Q: What does HSE06 on r2SCAN+rVV10 geometries give for (Be, Si) co-doped layered hexagonal AlN with 4.17% Be and 4.17% Si on the cation sites, layers held flat (stress-free, Al44Be2Si2N48 SQS supercell, one configuration) (remark: not checked against measurements)?
A: The highest filled level relative to the wurtzite phase's (aligned at the anions) is 1.13 eV and the lowest empty level relative to the wurtzite phase's (aligned at the anions) is 0.23 eV.

Q: What does HSE06 on r2SCAN+rVV10 geometries give for NaCl-type GaN with 33.3% Ca and 16.7% Nb substitution on the cation sublattice (stress-free, Ga24Ca16Nb8N48 SQS supercell, one configuration) (remark: not checked against measurements)?
A: The highest filled level relative to the wurtzite phase's (aligned at the anions) is -0.52 eV and the lowest empty level relative to the wurtzite phase's (aligned at the anions) is -0.16 eV.